Relaxed structures from a DFT study of randomly placed F atoms on Ni sites in NiAl (Pm-3m); 11.8 per 100 lattice sites, or 24% of the Ni sites

They can include metastable forms, forms that only their symmetry keeps from distorting, and reference structures, such as a clean host or a free molecule. Many lattices were held, and may come from another functional. Learned potentials proposed many of the starting structures, and made any amorphous part.

A periodic cell (106 Al, 25 F and 81 Ni atoms), relaxed in PBEsol with the lattice free:
212
Lattice="0.0208 -11.6237 5.788 2.903 -5.817 -11.5758 14.509 2.885 2.9043" pbc="T T T"
Al 4.456 -7.191 -10.312
Al 10.246 -4.369 -10.09
F 2.978 -9.084 -9.322
Ni 3.123 -5.782 -8.898
Ni 5.846 -5.833 -8.85
Ni 6.034 -8.727 -8.803
Ni 8.701 -5.806 -8.772
Ni 11.754 -5.819 -8.646
Al 4.348 -4.145 -7.582
Al 4.403 -7.467 -7.506
Al 4.494 -13.138 -7.335
Al 7.288 -7.221 -7.254
Al 10.202 -7.234 -7.294
Al 7.308 -4.396 -7.322
Al 13.034 -7.262 -7.161
Al 10.157 -4.402 -7.225
Al 13.059 -4.316 -7.195
Al 4.313 -10.218 -7.097
Al 7.18 -10.029 -7.121
Al 15.933 -4.243 -7.134
Ni 2.938 -14.786 -6.104
F 5.403 -4.593 -6.104
F 5.56 -7.179 -5.988
Ni 5.626 -14.512 -5.862
Ni 6.05 -11.703 -5.792
Ni 8.713 -11.532 -5.792
Ni 2.923 -8.809 -5.758
Ni 11.499 -8.611 -5.791
Ni 8.794 -5.951 -5.825
Ni 11.625 -5.792 -5.769
Ni 14.456 -5.784 -5.773
F 7.347 -3.298 -5.758
Ni 11.502 -2.94 -5.804
F 12.7 -11.377 -5.702
Ni 8.79 -8.702 -5.737
F 3.015 -12.161 -5.15
F 3.806 -5.879 -4.996
F 14.471 -9.781 -4.928
Al 1.492 -4.109 -4.659
Al 4.476 -16.051 -4.555
F 14.06 -2.948 -4.582
Al 16.198 -1.297 -4.606
Al 7.352 -15.989 -4.451
Al 7.465 -13.139 -4.469
Al 16.288 -4.528 -4.492
Al 4.466 -4.228 -4.467
Al 4.459 -13.119 -4.422
Al 10.208 -13.02 -4.366
Al 4.433 -10.163 -4.415
Al 7.255 -10.094 -4.364
Al 4.48 -7.43 -4.376
Al 10.122 -4.365 -4.351
Al 10.108 -1.532 -4.373
Al 13.037 -1.45 -4.351
Al 13.013 -13.172 -4.282
Al 10.149 -10.208 -4.294
Al 16.176 -10.07 -4.26
Al 7.421 -7.251 -4.274
Al 10.24 -7.21 -4.277
Al 13.09 -7.205 -4.275
Al 13.018 -4.436 -4.272
F 14.46 -12 -4.232
Al 12.84 -10.144 -4.247
Al 15.874 -7.257 -4.229
Al 7.379 -4.478 -4.233
F 1.517 -5.812 -4.096
F 16.125 -2.868 -3.591
F 2.956 -13.778 -3.501
Ni 6.071 -14.489 -3.042
Ni 5.563 -11.629 -2.996
Ni 2.941 -8.747 -2.952
Ni 8.781 -14.595 -2.871
Ni 14.487 -14.639 -2.923
Ni 5.928 -8.649 -2.863
Ni 8.851 -8.612 -2.875
F 3.686 -4.937 -2.897
F 1.847 -3.717 -2.907
Ni 5.958 -3.017 -2.922
Ni 11.486 -2.926 -2.927
Ni 11.571 -14.51 -2.828
Ni 11.592 -11.68 -2.778
F 8.037 -11.387 -2.754
Ni 11.645 -8.673 -2.844
Ni 6.077 -5.934 -2.797
Ni 8.837 -5.806 -2.767
Ni 11.539 -5.717 -2.765
Ni 8.68 -2.928 -2.81
Ni 2.95 -11.374 -2.681
Ni 14.415 -8.624 -2.697
F 14.404 -4.351 -2.578
Al 7.386 -12.996 -1.59
Al 15.873 -10.339 -1.591
Al 4.373 -1.59 -1.646
Al 4.514 -13.118 -1.47
Al 13.145 -13.104 -1.457
Al 15.93 -13.097 -1.522
Al 4.469 -10.108 -1.453
Al 7.318 -10.136 -1.472
Al 4.369 -7.288 -1.464
Al 15.904 -4.719 -1.522
Al 13.081 -1.505 -1.462
Al 1.529 -1.368 -1.494
Al 10.09 -13.131 -1.4
Al 1.458 -10.175 -1.396
Al 10.207 -10.199 -1.424
Al 13.058 -10.223 -1.442
Al 15.996 -7.364 -1.443
Al 1.534 -7.304 -1.384
Al 7.373 -7.304 -1.378
Al 10.203 -7.267 -1.371
Al 13.094 -7.163 -1.402
Al 7.291 -4.37 -1.355
Al 4.463 -4.297 -1.36
Al 7.226 -1.515 -1.445
Al 10.148 -1.502 -1.401
Al 10.164 -4.31 -1.329
Al 12.931 -4.241 -1.278
Al 1.436 -4.368 -1.24
F 11.609 -1.096 -0.292
Ni 5.933 -11.635 -0.198
Ni 3.229 -0.047 -0.153
Ni 2.917 -14.383 -0.117
Ni 14.607 -8.799 -0.054
Ni 5.795 -5.872 -0.107
Ni 8.572 -0.049 -0.055
Ni 14.375 0.135 -0.092
Ni 3.076 -11.688 -0.041
Ni 11.628 -11.726 -0.048
Ni 14.485 -11.616 0.044
Ni 8.746 -8.854 -0.041
Ni 2.969 -8.79 -0.05
Ni 5.882 -8.728 0.029
Ni 11.659 -8.705 -0.021
Ni 2.84 -2.916 0.014
Ni 5.92 0.062 -0.005
Ni 8.707 -11.65 0.115
Ni 2.982 -5.77 0.108
Ni 8.699 -5.823 0.063
Ni 11.62 -5.831 0.053
Ni 14.571 -5.827 0.137
Ni 8.768 -2.906 0.077
Ni 14.341 -2.996 0.304
F 5.798 -2.401 0.427
Al 12.944 1.439 1.35
Al 4.447 -13.154 1.402
Al 7.245 -13.128 1.411
Al 1.484 -12.959 1.355
Al 1.548 -10.203 1.409
Al 4.437 -10.237 1.364
Al 7.287 -10.229 1.438
Al 10.206 -10.196 1.424
Al 13.06 -10.156 1.398
Al 15.972 -10.105 1.438
Al 10.114 -7.393 1.384
Al 13.109 -7.356 1.419
Al 4.408 -7.329 1.387
Al 7.298 -7.292 1.436
Al 10.129 -4.421 1.448
Al 4.419 -1.486 1.374
Al 10.181 1.355 1.427
Al 1.638 -7.335 1.466
Al 4.471 -4.411 1.486
Al 7.203 -4.447 1.456
Al 1.477 -4.27 1.495
Al 7.266 -1.471 1.48
Al 10.045 -1.463 1.518
Al 13.112 -4.504 1.558
Al 13.176 -1.419 1.612
F 11.618 -2.453 1.657
F 6.607 -11.68 2.583
Ni 11.679 -11.656 2.746
Ni 11.546 -6.045 2.659
Ni 14.51 0.211 2.658
Ni 2.971 -11.664 2.789
Ni 5.886 -8.778 2.803
Ni 0.098 -5.964 2.847
F 4.984 -6.048 2.783
Ni 8.776 -5.89 2.83
Ni 9.02 -11.668 2.938
Ni 14.494 -11.56 2.859
Ni 3.124 -8.81 2.9
Ni 8.629 -8.803 2.865
Ni 11.611 -8.751 2.872
Ni 14.478 -8.756 2.87
Ni 8.562 -2.994 2.866
Ni 14.539 -5.939 2.955
Ni 2.66 -5.622 2.956
Ni 14.639 -2.963 2.984
Ni 5.831 -2.897 3.063
Ni 11.709 0.165 3.069
Al 4.553 -10.309 4.162
Al 10.119 -7.412 4.243
F 11.566 -2.575 4.171
Al 1.597 -10.269 4.251
Al 10.197 -10.226 4.344
Al 13.017 -10.167 4.3
Al 13.071 -7.354 4.329
Al 4.523 -7.264 4.279
Al 7.175 -4.443 4.32
Al 13.355 -4.436 4.348
Al 7.287 -10.107 4.387
Al 7.312 -7.228 4.384
Al 9.848 -4.418 4.353
Al 13.078 -1.452 4.505
F 11.62 -4.824 4.562
Ni 11.538 -8.765 5.745
Ni 8.812 -8.766 5.807
Ni 14.556 -8.765 5.787
Ni 14.615 -5.921 5.755
F 5.193 -8.806 5.885
Al 13.02 -7.34 7.139
Ni 14.425 -8.75 8.634

A periodic cell (106 Al, 25 F and 81 Ni atoms), relaxed in PBEsol with the lattice free:
212
Lattice="-2.9045 5.808 -11.5732 2.9024 -11.6462 -5.8011 -14.4403 -2.8876 -0.0122" pbc="T T T"
F -5.709 -6.031 -16.142
Al -10.04 -7.298 -15.987
Al -7.178 -7.286 -15.997
Al -12.952 -7.341 -15.948
Al -4.274 -4.356 -15.9
Al -7.289 -4.307 -15.861
Al -1.421 -4.318 -15.864
Al -4.275 -7.344 -15.849
F -13.33 -5.664 -15.343
F -9.938 -2.972 -14.683
Ni -8.553 -8.676 -14.524
Ni -8.676 -5.912 -14.528
Ni -2.811 -5.763 -14.472
Ni -5.75 -2.869 -14.526
F -11.83 -7.191 -14.368
Ni -0.049 -5.863 -14.398
Ni -2.882 -2.935 -14.436
F -11.559 -4.572 -14.187
F -5.758 -6.077 -13.753
Al -4.297 -7.294 -13.152
Al -1.576 -1.334 -13.189
Al -12.914 -10.121 -13.082
Al -10.072 -10.07 -13.142
Al -7.146 -7.275 -13.083
Al -4.333 -4.358 -13.067
Al -7.306 -4.291 -13.12
Al -12.984 -4.005 -13.086
Al -7.267 -1.478 -13.06
Al -4.386 1.543 -13.063
Al -9.997 -7.289 -13.01
Al -1.42 -7.262 -12.996
F -13.605 -5.724 -13.008
Al -1.452 -4.371 -13.023
Al -10.169 -1.481 -13.007
Al -13.003 -1.417 -12.952
Al -4.367 -1.44 -13.048
Al -7.25 1.363 -13.006
Al -12.943 -7.412 -12.9
Al -10.087 -4.48 -12.924
Al -15.921 -1.399 -12.943
F -14.649 -3.925 -11.897
Ni -8.534 -8.795 -11.685
Ni -5.687 -8.715 -11.71
Ni -3.023 -5.908 -11.656
Ni -5.799 -2.998 -11.709
Ni -2.853 -2.845 -11.702
Ni -8.723 -0.037 -11.653
Ni -5.948 2.882 -11.729
Ni -11.425 -8.753 -11.56
Ni -2.897 -8.721 -11.629
Ni 0.053 -8.669 -11.589
Ni -8.513 -5.839 -11.608
Ni -8.737 -2.854 -11.571
Ni -3.003 0.017 -11.593
Ni -5.734 0.06 -11.63
Ni -14.425 3.009 -11.584
Ni -11.445 2.95 -11.614
Ni 0.011 -5.807 -11.546
Ni -11.473 -2.936 -11.539
Ni -11.605 -0.034 -11.531
Ni -14.428 0.063 -11.512
Ni -8.627 2.816 -11.505
Ni -2.869 2.949 -11.513
Ni -11.263 -5.94 -11.372
Ni -5.779 -5.772 -11.376
Al -1.569 -4.477 -10.31
Al -7.205 -1.463 -10.252
Al -1.362 -1.306 -10.314
Al -12.904 -10.207 -10.207
Al -10.014 -10.158 -10.152
Al -7.136 -10.122 -10.234
Al -9.859 -7.432 -10.186
Al -12.896 -7.347 -10.178
Al -7.137 -7.342 -10.167
Al -4.358 -7.328 -10.198
Al -1.474 -7.294 -10.162
F -14.293 -5.377 -10.151
Al -4.309 -4.294 -10.176
Al -4.336 -1.505 -10.229
Al -7.286 1.334 -10.204
Al -10.117 1.399 -10.168
Al -4.345 1.513 -10.175
Al -4.232 -10.104 -10.148
Al -9.973 -4.339 -10.096
Al -7.192 -4.319 -10.147
Al -12.982 -1.505 -10.142
Al -10.134 -1.452 -10.058
Al -15.893 -1.417 -10.148
Al -15.828 1.55 -10.111
Al -12.991 1.567 -10.144
Al -4.248 4.426 -10.079
Al -12.75 -4.284 -10.022
F -5.404 3 -9.451
F -11.459 -12.246 -9.199
Ni -5.743 -0.03 -8.956
Ni -11.258 -6.103 -8.929
Ni 0.177 -6.099 -8.8
Ni -3.047 -5.953 -8.814
Ni -8.569 -5.87 -8.773
F -1.971 -2.069 -8.76
Ni -14.38 0 -8.763
Ni -8.7 2.778 -8.774
Ni -8.479 -8.902 -8.659
Ni -2.865 -8.767 -8.657
Ni -11.51 -8.701 -8.74
Ni -5.702 -8.736 -8.7
Ni -0.049 -8.716 -8.738
Ni -5.759 -5.878 -8.668
Ni -8.557 -2.823 -8.696
Ni -5.8 -2.816 -8.749
Ni -8.574 -0.047 -8.661
Ni -11.577 0.148 -8.724
Ni -2.725 3.011 -8.657
Ni -8.687 -11.608 -8.637
F -0.992 -4.043 -8.629
Ni -14.464 -2.704 -8.637
Ni -3.047 0.298 -8.628
Al -9.908 -7.454 -7.361
Al -4.317 -4.24 -7.436
Al -7.118 1.564 -7.416
Al -12.949 -10.204 -7.254
Al -10.154 -10.219 -7.307
Al -7.066 -10.222 -7.27
Al -13.047 -7.48 -7.322
Al -7.179 -7.303 -7.258
Al -4.295 -7.311 -7.266
Al -1.43 -7.314 -7.295
F -13.852 -5.778 -7.329
F -11.552 -4.834 -7.297
Al -7.121 -4.405 -7.303
F -11.529 -2.539 -7.32
Al -4.334 -1.417 -7.316
Al -12.964 -1.315 -7.265
Al -10.027 1.402 -7.25
Al -10.126 -13.056 -7.216
Al -4.265 -10.263 -7.213
Al -1.393 -10.174 -7.161
Al 1.387 -10.164 -7.173
Al -9.728 -4.453 -7.23
Al -13.205 -4.09 -7.243
Al -7.175 -1.494 -7.232
Al -1.562 -1.29 -7.169
Al -1.46 1.54 -7.221
Al -4.353 1.561 -7.197
Al -10.001 -1.381 -7.132
Al -1.755 -4.613 -7.035
F -5.747 -0.511 -6.416
Ni -8.544 -11.649 -5.974
Ni -14.368 0.123 -5.99
Ni -11.64 -11.643 -5.929
Ni -8.553 -8.899 -5.866
Ni -5.699 -8.727 -5.888
F -10.054 -6.291 -5.889
Ni -11.559 -14.424 -5.77
F -12.334 -6.76 -5.83
F -3.614 -6.221 -5.763
Ni -0.123 -5.907 -5.838
Ni -5.915 -5.834 -5.754
Ni -5.751 -3.146 -5.797
Ni -8.556 -2.963 -5.791
Ni -14.469 -2.769 -5.814
Ni -3.003 -2.824 -5.833
Ni -11.585 0.112 -5.81
Ni 0.087 -11.696 -5.694
Ni -5.748 -11.591 -5.735
Ni -2.844 -8.838 -5.721
Ni 0.009 -8.658 -5.72
Ni -2.815 0.021 -5.725
F -11.584 -4.425 -5.127
F -7.541 -0.077 -5.082
Al -10.368 -9.854 -4.655
Al -10.132 -1.552 -4.455
Al -7.258 -10.268 -4.37
Al -7.268 -7.353 -4.427
Al 1.412 -7.159 -4.382
Al -7.342 -4.498 -4.434
Al -4.228 -4.425 -4.402
Al -1.492 -4.258 -4.36
Al -1.39 -1.485 -4.391
Al -12.915 -1.396 -4.408
Al -4.366 -1.349 -4.399
Al -4.332 1.478 -4.373
Al -1.422 1.523 -4.354
Al -4.36 -7.326 -4.287
Al -13.086 -7.199 -4.267
Al -1.433 -7.225 -4.32
Al -9.927 -7.269 -4.214
Al -10.045 -4.271 -4.175
Al -13.099 -4.121 -4.174
Al -7.018 -1.661 -4.178
F -9.326 -0.051 -3.716
Ni -11.595 -8.528 -3
Ni -5.902 -5.985 -2.987
Ni -0.064 -5.659 -2.913
F -5.175 -3.681 -2.907
Ni -8.622 -2.947 -2.851
Ni 0.045 -2.842 -2.875
F -3.582 -2.077 -2.853
Ni -2.805 0.286 -2.905
Ni -2.883 -5.852 -2.827
Ni -8.635 -5.766 -2.83
Ni -11.51 -2.685 -2.759
Ni -5.66 0.105 -2.814
Ni -11.537 -5.876 -2.719
Ni -14.629 -3.054 -2.731
Al -7.139 -1.408 -1.477
Al -7.241 -4.365 -1.412
Al -12.955 -4.289 -1.401
Al -10.118 -4.314 -1.394
Al -9.975 -1.433 -1.427
Al -1.458 -1.484 -1.335
Al -4.41 -1.327 -1.318

A periodic cell (106 Al, 25 F and 81 Ni atoms), relaxed in PBEsol with the lattice free:
212
Lattice="0.0169 -5.8278 11.5594 -8.6404 8.7181 5.7551 -11.5663 -8.7436 -2.9079" pbc="T T T"
Al -10.055 -7.339 -1.485
Al -12.987 -7.331 -1.397
Ni -11.592 -8.801 -0.159
Ni -8.622 -5.859 -0.163
Ni -8.603 -3.112 -0.056
Ni -5.847 -2.973 -0.038
Ni -14.497 -5.829 0.07
F -11.462 -5.45 0.951
Al -10.036 -7.442 1.301
Al -12.925 -4.276 1.341
Al -1.479 -1.446 1.325
Al -13.029 -7.348 1.351
Al -7.243 -4.421 1.447
Al -4.348 -4.353 1.393
Al -15.852 -4.283 1.374
Al -10.062 -4.284 1.363
Al -7.194 -1.475 1.425
Al -4.404 -1.514 1.415
Al -12.961 -1.417 1.408
Al -10.022 -1.391 1.365
Al -4.431 1.497 1.431
F -11.461 -7.225 2.472
F -9.762 -5.579 2.712
Ni -11.482 -2.808 2.725
Ni -5.734 -5.837 2.818
Ni -14.247 -5.567 2.771
Ni -17.235 -2.853 2.835
Ni -2.872 -2.917 2.801
Ni -2.934 -0.068 2.817
Ni -17.378 -0.036 2.776
Ni -5.82 -0.016 2.79
Ni -11.585 -11.58 2.854
Ni -8.652 -8.78 2.874
Ni -14.361 -3.006 2.899
Ni -5.84 -2.942 2.898
Ni -8.642 -2.792 2.859
Ni -20.086 -0.122 2.858
Ni -11.382 -0.101 2.884
Ni -5.696 2.968 2.886
F -13.403 -8.396 2.961
Ni -8.562 -0.034 3.11
F -14.404 -0.21 3.462
Al -4.337 1.403 4.078
Al -12.714 -4.373 4.164
Al -4.342 -1.535 4.236
Al -1.413 -1.509 4.211
Al -15.846 -1.432 4.249
Al -12.964 1.419 4.208
F -9.56 2.919 4.151
Al -12.995 -10.171 4.287
Al -10.133 -10.17 4.271
Al -7.295 -7.234 4.279
Al -10.034 -4.421 4.254
Al -7.237 -4.422 4.253
Al -15.922 -4.316 4.273
Al -4.376 -4.305 4.288
Al -18.67 -1.471 4.295
Al -12.976 -1.456 4.276
Al -15.831 1.418 4.253
Al -12.973 4.33 4.298
Al -10.025 -7.411 4.395
Al -10.114 -1.575 4.374
Al -7.171 -1.476 4.378
Al -10.058 1.192 4.416
Al -7.175 1.512 4.363
Al -7.083 4.352 4.374
Al -10.039 4.675 4.365
Al -13.008 -7.269 4.454
F -11.832 2.899 4.554
Ni -14.305 -5.555 5.438
Ni -11.584 -11.57 5.71
Ni -11.43 -6.01 5.738
Ni -5.817 -5.821 5.678
F -12.021 -3.281 5.665
Ni -8.581 -2.965 5.668
Ni -2.772 -2.991 5.699
Ni -14.588 -2.839 5.691
Ni -17.171 -0.004 5.677
Ni -11.612 -0.023 5.698
Ni -14.537 2.879 5.717
Ni -11.596 5.869 5.716
Ni -8.575 -8.864 5.768
Ni -11.549 -8.767 5.764
Ni -8.654 -5.781 5.81
Ni -5.884 -3.05 5.814
Ni -17.353 -2.923 5.765
F -4.33 -0.513 5.765
F -4.303 1.794 5.832
Ni -8.532 5.842 5.773
Ni -14.432 -8.77 5.903
Ni -8.85 -0.194 5.931
F -6.382 0.916 5.922
Ni -14.344 0.07 6.001
Ni -8.491 3.051 5.965
Al -4.312 -7.326 7.119
Al -4.284 -4.356 7.073
Al -12.888 -4.314 7.078
Al -1.384 -4.341 7.081
Al -12.888 1.542 7.132
Al -12.952 -10.215 7.186
Al -10.126 -10.208 7.23
Al -10.053 -7.349 7.179
Al -7.175 -7.307 7.19
Al -12.936 -7.247 7.214
Al -15.812 -4.326 7.172
Al -10.008 -4.287 7.197
Al -15.877 -1.451 7.152
Al -10.25 -1.523 7.242
Al -18.768 -1.447 7.193
Al -12.945 -1.417 7.197
Al -15.907 1.478 7.229
Al -10.076 1.562 7.232
Al -10.091 4.381 7.176
Al -7.114 -4.493 7.288
Al -7.221 -1.509 7.26
Al -4.228 -1.473 7.299
Al -7.1 4.367 7.252
Al -15.81 -7.28 7.356
Al -7.227 1.616 7.413
Al -4.238 1.487 7.613
F -14.306 -6.162 8.026
Ni -2.741 -5.795 8.423
Ni -5.697 -8.864 8.53
Ni -8.678 -5.886 8.539
Ni -11.373 -5.767 8.541
Ni -14.337 -2.857 8.49
Ni -8.574 -11.674 8.623
Ni -14.328 -8.893 8.633
Ni -8.684 -8.712 8.629
Ni -17.34 -5.826 8.601
Ni -2.785 -3.022 8.573
Ni -5.555 -2.889 8.616
F -8.176 -2.519 8.63
Ni -8.56 5.931 8.581
Ni -11.567 -8.69 8.65
Ni -11.579 -3.023 8.684
Ni -17.203 -2.875 8.651
Ni -14.6 -0.054 8.686
Ni -8.58 0.124 8.66
Ni -11.621 3.005 8.663
Ni -5.724 -0.085 8.793
Ni -5.634 2.92 8.814
F -11.831 0.092 9.191
F -4.756 -5.863 9.438
F -8.661 3.172 9.824
Al -1.228 -4.492 9.906
Al -10.258 1.26 9.93
F -11.82 -11.579 9.97
Al -10.037 -10.171 10.021
Al -7.188 -10.21 10.033
Al -7.204 -7.422 9.978
Al -10.066 -7.231 10.039
Al -15.771 -4.425 9.993
Al -13.029 -4.396 10.029
Al -18.688 -4.327 10.025
Al -7.309 -4.278 9.993
Al -4.307 -4.173 10.045
Al -10.007 -1.616 10.003
Al -13.05 1.434 9.981
Al -10.079 4.389 9.95
Al -12.97 -10.086 10.143
Al -4.36 -7.524 10.066
Al -15.846 -7.314 10.101
Al -12.929 -7.205 10.051
Al -10.016 -4.433 10.106
Al -15.84 -1.528 10.096
Al -12.951 -1.458 10.056
Al -7.169 -1.44 10.129
Al -7.178 4.39 10.135
Al -4.241 -1.497 10.187
Al -7.147 1.412 10.182
F -6.637 -5.832 10.752
Ni -11.497 -2.946 11.308
Ni -11.721 2.847 11.346
F -1.944 -3.723 11.448
F -14.823 -2.496 11.443
Ni -8.719 -0.116 11.396
Ni -14.403 0.153 11.434
Ni -14.35 -8.652 11.49
Ni -11.429 -8.55 11.471
Ni -14.358 -5.874 11.507
Ni -17.002 -5.768 11.547
F -3.835 -5.199 11.466
Ni -5.852 -2.838 11.547
Ni -11.616 -5.728 11.571
Ni -17.506 -2.978 11.562
Ni -8.582 -2.914 11.604
Ni -5.645 -0.059 11.598
Ni -11.486 -0.186 11.734
F -8.538 -6.308 11.996
F -9.319 2.807 12.088
Al -15.839 -1.514 12.93
Al -10.076 1.333 12.911
Al -7.138 1.415 12.95
Al -15.798 -7.302 12.957
Al -18.767 -4.359 13.014
Al -15.762 -4.406 12.989
Al -13.005 -4.353 12.994
Al -10.009 -4.423 12.969
Al -12.926 -1.581 12.954
Al -10.003 -1.483 13.015
Al -7.23 -1.455 13.047
Al -4.222 -1.511 12.975
Al -7.268 -4.231 13.156
F -7.928 2.948 13.832
F -10.733 -2.961 13.853
Ni -8.615 0.009 14.396
Ni -5.778 0.002 14.401
Ni -11.464 0.09 14.446
Ni -14.428 -2.894 14.455
Al -7.136 1.428 15.83
Al -10.045 1.577 15.839
